How well do first-principles methods describe Tl2TiCl6 (Fm-3m)?

Formation energy
- calculated, r2SCAN: -1.618 eV/atom
- calculated, r2SCAN+rVV10: -1.675 eV/atom
- calculated, PBE: -1.41 eV/atom
- measured: -1330 kJ/mol, or -1.532 eV/atom (formation enthalpy)